First-principles data

We ran LDA on a (001) superlattice of anatase TiO2 and SiO2 (5 and 1 cation planes in turn, stress-free, space group C2, the ideal anatase cell's axes a ≤ b) (remark: not checked against measurements; functionals give different space groups) and found that its polar displacement parallel to a averaged over titanium sites is 0.005 Å, its average b-axis polar displacement of titanium atoms is 0.005 Å, its average Ti polar off-centering along c is 0.000 Å and its ionic polarisation using formal charges is 0.5 μC/cm2.

When (Bi, Li) co-doped BaTiO3 perovskite (1 Bi and 1 Li on Ba sites per 8 f.u.) (lowest-energy configuration found, zero stress, space group P4mm, pseudocubic axes with a ≤ b ≤ c) is calculated with LDA (remark: not checked against measurements; includes local shifts around the defects), the polar displacement parallel to a averaged over titanium sites is 0.000 Å, the average b-axis polar displacement of titanium atoms is 0.000 Å and the average Ti polar off-centering along c is 0.195 Å.